Simulation summary

With GGA-PBE, we obtain for Ta3NbAs4O20 in Pm (remark: doubtful) a hole effective mass (harmonic mean over directions) of 2.154 m_0.
Calculations on ordered Cd0.2Mg0.5Hg0.3S0.8Te0.1Se0.1 in Pm with PBE+D3(BJ) yield a hole effective mass (harmonic mean over directions) of 0.325 m_0.
With rVV10, we obtain for Lu2SO2 in Ima2 a hole effective mass (harmonic mean over directions) of 1.771 m_0.
Calculations on ordered Hf0.125Zr0.125Ti0.75O2 in P1 with revTPSS (remark: doubtful) yield a hole effective mass (harmonic mean over directions) of 2.989 m_0.
With BLYP, we obtain for Bi3SbSn4O14 in R-3m a hole effective mass (harmonic mean over directions) of 4.259 m_0.
With PW91, we obtain for ordered Mg0.5Zn0.5HfO3 in R3 a hole effective mass (harmonic mean over directions) of 1.582 m_0.
Calculations on ordered Mg0.5CdZn0.5SO in Amm2 with r2SCAN+rVV10 yield a hole effective mass (harmonic mean over directions) of 0.515 m_0, an arithmetic mean of the Voigt and Reuss shear moduli of 15.66 GPa, a Hill-averaged Young's modulus of 44.08 GPa, a frequency of the highest optical mode at Γ in the computed cell of 557.4 1/cm, a Poisson's ratio from the Hill-averaged bulk and shear moduli of 0.408 and a polycrystalline longitudinal sound velocity of 4.698 km s⁻¹.
Calculations on a 2D slab of tetragonal CuI (layer count 2) with GLLB-SC yield a hole effective mass (harmonic mean over directions) of 0.548 m_0.
Calculations on Pb3SnI8 in P2/m with LDA yield a hole effective mass (harmonic mean over directions) of 0.967 m_0.
With r2SCAN+rVV10, we obtain for a sheet of Al2SeS in P63mc (3 layers) a hole effective mass (harmonic mean over directions) of 5.080 m_0.
With optB88-vdW, we obtain for Ge2Se3S in P1 (remark: doubtful) a hole effective mass (harmonic mean over directions) of 3.031 m_0.
Calculations on ordered InP0.8As0.2 in I-4m2 with GGA-PBE (remark: doubtful: the gap is so narrow that the bands may be inverted) yield a hole effective mass (harmonic mean over directions) of 0.053 m_0.
Calculations on HfSn2Se6 in C2/m with GLLB-SC yield a hole effective mass (harmonic mean over directions) of 0.309 m_0.
With rev-vdW-DF2, we obtain for a 2D slab of Cd3Br4Cl2 in P-1 (layer count 2) (remark: doubtful) a hole effective mass (harmonic mean over directions) of 1.567 m_0.
With PBE+D3(BJ), we obtain for BiSbS2Br2 in Pmn2_1 a hole effective mass (harmonic mean over directions) of 0.886 m_0 and an enthalpy of mixing ΔH_mix from the Pnma end members SbSBr and BiSBr of -1.342 meV atom⁻¹.
With LAK, we obtain for AlIn2P2As in Cm a hole effective mass (harmonic mean over directions) of 0.321 m_0.
With LDA, we obtain for ordered Sr0.25Ca0.25Ba0.5ZrO3 in I4/mmm (remark: doubtful) a hole effective mass (harmonic mean over directions) of 1.204 m_0.
Calculations on a 2D slab of ordered SnS1.5Se0.5 in Cm (layer count 2) with r2SCAN+D3(BJ) yield a hole effective mass (harmonic mean over directions) of 0.480 m_0.
Calculations on InAlCTe in R3m with GGA-PBEsol yield a hole effective mass (harmonic mean over directions) of 0.181 m_0, an arithmetic mean of the Voigt and Reuss shear moduli of 29.17 GPa, a Hill-averaged Young's modulus of 75.48 GPa, an elastic stiffness constant C11 of 139.6 GPa and an elastic stiffness constant C12 of 45.89 GPa.
Calculations on ordered Cs0.5K0.5CdCl3 in Fm-3m with GGA-PBE (remark: doubtful) yield a hole effective mass (harmonic mean over directions) of 0.574 m_0.
Calculations on a 2D slab of ZrNBr in Pmmn (layer count 2) with LDA yield a hole effective mass (harmonic mean over directions) of 0.449 m_0.
Calculations on Ge2SnN4 in Cc with LDA (remark: doubtful) yield a hole effective mass (harmonic mean over directions) of 1.488 m_0.
Calculations on a sheet of Zr2PtSe2S4 with r²SCAN yield a hole effective mass (harmonic mean over directions) of 0.453 m_0 and a ΔE_mix vs. isostructural 2D Zr3Se2S4 and 2D Pt3Se2S4 of 82.32 meV atom⁻¹.
With GGA-PBE, we obtain for ordered SnSe1.75S0.25 in R3m (remark: doubtful: the gap is so narrow that the bands may be inverted) a hole effective mass (harmonic mean over directions) of 0.610 m_0.